Q: What does r2SCAN+rVV10 give for a surface Si atom (bonded to 4 Ni and Si, and to B of the adsorbate; 0.1 Å below the adsorbate-free surface's top heavy atom) beside intact adsorbed BH3 on bare NiSi(010), in the setting Pnma, whose b is the shortest axis (coverage 0.89 per nm²) (remark: the thin slab distorts; the surface is metastable, as it has a lower form)?
A: The shortest Si–Ni bond is 2.28 Å, the length of the longest silicon–nickel bond is 2.37 Å, the Si–Si bond length is 2.45 Å and the r(Si_surf–B_ads) is 2.05 Å.